First-principles data

According to r2SCAN, WSi in P4/nmm has a rigidity modulus of 181 GPa and an elastic modulus of 440 GPa.
At the r2SCAN level, Hf₂Ni₂₁B₆ in Fm3̄m shows a rigidity modulus of 95 GPa and an elastic modulus of 252 GPa.
At the r2SCAN level, CaCu5-type YFe5 in P6/mmm shows a rigidity modulus of 60 GPa and an elastic modulus of 155 GPa.
At the r2SCAN level, TaMoN in P4/nmm shows a rigidity modulus of 182.4 GPa and an elastic modulus of 461 GPa.
At the r2SCAN level, Ca3Co4Si4 in I-43m shows a rigidity modulus of 62 GPa and an elastic modulus of 158 GPa.
At the r2SCAN+rVV10 level, CuZnAlTe₃ in Cm shows a rigidity modulus of 26 GPa and an elastic modulus of 68 GPa.
According to r2SCAN, KLaTa₂O₇ in Amm2 has a rigidity modulus of 41 GPa and an elastic modulus of 105 GPa.
At the r2SCAN+U level, V2Si2O7 in P-1 shows a rigidity modulus of 80 GPa and an elastic modulus of 209 GPa.
According to r2SCAN, α-calcium pentafluoroaluminate has a rigidity modulus of 40 GPa and an elastic modulus of 105 GPa.
According to LDA, BaCuSn₂ in Cmcm has a rigidity modulus of 33 GPa and an elastic modulus of 83 GPa.
According to r2SCAN, BiSc₃Te₂ in R3̄m has a rigidity modulus of 38 GPa and an elastic modulus of 95 GPa.
According to r2SCAN, Fe₇Ga₃ in C2/m has a rigidity modulus of 49 GPa and an elastic modulus of 134 GPa.
At the r2SCAN+rVV10 level, Ti₃SnO₈ in Immm shows a rigidity modulus of 110 GPa and an elastic modulus of 284 GPa.
At the r2SCAN level, alpha-Zr₅Si₄ shows a rigidity modulus of 89 GPa and an elastic modulus of 220 GPa.
According to r2SCAN, Sc3IrAl3Ge2 in P-62m has a rigidity modulus of 84 GPa and an elastic modulus of 203 GPa.
At the r2SCAN level, Y2HgO4 in P-3m1 shows a rigidity modulus of 20 GPa and an elastic modulus of 56 GPa.